First-principles data

Q: What does optB88-vdW//rev-vdW-DF2 give for CH3CH2I(ads) → C2H5(ads) + I(ads) on Ir(111) at a F precoverage of 11.6 nm⁻² (surface cell area 1.03 nm²) (remark: the same calculation in rev-vdW-DF2 missed its lab check on clean surfaces' barriers; any barrier to entering the layer is left out)?
A: The E_a,app (from the gas-phase reactant) is -2.03 eV.

Q: What does ωB97X-D3(BJ) give for the transition state of the gas-phase ligand exchange Mo(N(CH3)2)4 + Si2H6 → MoH(N(CH3)2)3 + CH3N(CH3)SiH2SiH3 (on the singlet potential energy surface)?
A: The magnitude of the imaginary wavenumber is 82 cm^-1, the additional inter-reactant Mo–Si bond distance is 2.90 Å, the Mo-Si Mayer bond order (extra bond between the reactants) is 0.20 and the sum of Hirshfeld charges on the atoms of the first reactant is 0.24 e.

Task: estimate the HSE result for Si DB with Si_2O backbonding near the HfO2/Si(001) interface (0.6 Å into the Si from interface 2, the lower (001) face of Si against HfO2, total charge 0, reaction: Si• + H2 → Si-H + H) (remark: one path at one site in one model; this method missed its lab check).
Answer: reaction energy from isolated reactants to isolated products 0.96 eV

Task: estimate the HSE06-D3(BJ) on r2SCAN+rVV10 geometries result for SnSSe (S-Sn-Se from the top) on SnSe2 halfway between AbC AbC and AbC BcA stacking (stacking notation starts at the bottom, capitals mark anions, common in-plane lattice imposed on the layers) (remark: not checked against measurements).
Answer: potential step ΔV (upper minus lower vacuum) -315.3 mV

Task: estimate the HISS result for interstitial H near the interface of SiO2 on Si0.5Ge0.5(001) strained to Si (4.0 Å into the Si0.5Ge0.5 from interface 2, bonded to 2 Si at charge +1, bonded to 1 Si at charge -1) (remark: one site in one model; shallow levels aren't counted; its depth differs with its charge).
Answer: stable charge state at the VBM of Si0.5Ge0.5 1 e and stable charge q at the Si0.5Ge0.5 conduction-band edge Fermi level position -1 e

Q: What does PBEsol on r2SCAN geometries give for the La(Mo) defect in MoN (molybdenum mononitride) (Pnma, #62) (remark: not checked against measurements; the perfect host can distort, which makes this less sure)?
A: The La impurity formation energy, referenced to bulk La and bulk Mo is 1.85 eV.

Q: What does RPBE//r2SCAN+rVV10 give for the removal of one surface atom as Au(g) on initially clean Au(111) after adsorption of 3.4 O atoms per nm² (0.87 nm² surface cell) (remark: not checked against measurements; a rebuilt layer, which a real surface needn't reach; an upper bound)?
A: The removal energy of the most easily removed site found, with surface species providing any ligands is 2.82 eV.

Task: estimate the r2SCAN+rVV10//rev-vdW-DF2 result for the MoSi2(110) surface step SiFI3(a) → SiFI2(a) + I(a) (tetragonal phase, Mo/Si-terminated) (remark: the same calculation in rev-vdW-DF2 missed its lab check; it probably has a faster way to split).
Answer: E_a from the adsorbed reactant 0.33 eV and E_a,app (from the gas-phase reactant) -2.69 eV

Q: What does DD-r2SCAN give for a nearest-neighbor P(Si)–P(Si) pair in β-trisilicon tetranitride (M_tot = 1 μ_B at q = +1, M_tot = 0 μ_B at q = 0, metastable state at q = +1) (remark: it has rearranged away from the named sites; one charge is never the lowest (negative U); such values missed their lab check)?
A: The Franck–Condon relaxation energy in charge state +1 after a vertical transition from charge state 0 is 1.33 eV, the mean number of phonons emitted (Huang–Rhys factor) on relaxing in charge state +1 from the charge 0 geometry is 27, the effective phonon energy at charge +1, +1/0 configuration coordinate is 44 meV, the Franck–Condon relaxation energy in charge state 0 after a vertical transition from charge state +1 is 1.61 eV, the mean number of phonons emitted (Huang–Rhys factor) on relaxing in charge state 0 from the charge +1 geometry is 29 and the effective phonon energy at charge 0, +1/0 configuration coordinate is 51 meV.

Q: What does HSE give for an adatom of H on free-standing monolayer BiOCl (remark: a further charge may be stable)?
A: The upper limit of the stable charge-state range is 0.00 e and the lower end of the range of stable charges is -1 e.

Q: What does dielectric-dependent range-separated hybrid r2SCAN give for Ti/2H-MoS2 (adatom on a free-standing monolayer, ε_xx = ε_yy = +2%) (remark: such values missed their lab check)?
A: The (2+/+) charge transition level above the VBM is 0.51 eV, the (2+/+) charge transition level below the CBM is 1.73 eV, the Fermi-level position of the +2/+1 charge-state transition, with the vacuum level as zero is -6.00 eV, the (+/0) charge transition level above the VBM is 0.93 eV, the (+/0) charge transition level below the CBM is 1.30 eV and the Fermi-level position of the +1/0 charge-state transition, with the vacuum level as zero is -5.57 eV.

Task: estimate the optB86b-vdW result for a 5-layer WSe2 film with AbA CaC AbA BaB AbA layer stacking (stacking sequence read from the bottom up, capital letters denote anions) (remark: not checked against measurements; sensitive to the choice of valence shells).
Answer: binding energy per interface between layers 25.13 meV/Å^2

Q: What does PBEsol + defect scattering theory give for a nearest-neighbor N(i)–V(Cu) pair in AlCu (C2/m, #12) (Cu vacancy at the 4i site, nearest neighbor Al at 2.49 Å, β = 125°) (remark: not checked against measurements)?
A: The direction-averaged residual resistivity per atomic percent in the dilute limit is 22.1 μΩ cm per at.%.

Task: estimate the TASK result for O at an interstitial site near the interface between (11-20)-oriented 4H-SiC and its SiO2 overlayer (0.0 Å deep in the amorphous SiO2 measured from interface #1, number of Si bonds 3 for charge +2 e and 2 for charge -2 e) (remark: one site in one model; the defect moves or rebonds away from this site; the same calculation in HSE06 missed its lab check).
Answer: 0/-2 CTL referenced to the 4H-SiC VBM 2.13 eV

Q: What does BEEF-vdW on rev-vdW-DF2 geometries give for an ordered monolayer of the sulfonic acid C6H6O3S (R-SO3H → RSO3* + H*, R = phenyl, H* on a surface anion) on bare rutile GeO2(110) (4.2 molecules per nm², 3 per cell) (remark: not checked against measurements; sensitive to the slab's thickness; not every molecule is bonded to the surface; protons moved, so the layer isn't quite the equation's product)?
A: The energy change per molecule on reaction of the gas with the uncoated surface (negative if energy is released) is -1.38 eV.

Task: estimate the rev-vdW-DF2 result for RuF5 adsorbed on Ru(0001) precovered with 11.8 F per nm² (1.02 nm² cell) (remark: an adsorbed state may be short-lived).
Answer: net Bader charge of the adsorbate -1.11 e, change in surface work function after adsorption 0.43 eV and highest harmonic vibrational frequency of the adsorbate 636 cm^-1